| Crystal | Space group | Functional | Modulus of elasticity in shear [GPa] | Young's modulus of elasticity [GPa] |
|---|---|---|---|---|
| Tl2Cu2HfTe4 | #21 | r²SCAN+rVV10 | 13.7 | 36.2 |
| CaAu2 | #74 | DFT-r2SCAN | 16 | 44 |